DFT results

HISS gives near-interfacial V_O defect containing 2 added H atoms, a-ZrO₂ on a-Al₂O₃ (at a depth of 0.1 Å in amorphous Al₂O₃ from interface 1) (remark: one site in one model; a metastable level in HSE06; the passivant doesn't stay bonded at the defect; the defect moves or rebonds away from this site; a nearby site is lower; a lower state of another sort isn't counted; its depth differs with its charge; the same calculation in HSE06 missed its lab check) a Fermi level above the amorphous ZrO₂ VBM at which charge states +3 and +2 have equal formation energy of 3.28 eV. TASK gives missing O atom near the interface of amorphous ZrO₂ with amorphous SiO₂ (a-SiO₂ side, 4.1 Å from interface 2, site with 2 Si nearest neighbors) (remark: one site in one model; not converged with the cell's size; the same calculation in HSE06 missed its lab check) a Fermi level above the amorphous ZrO₂ VBM at which charge states +2 and 0 have equal formation energy of 1.87 eV.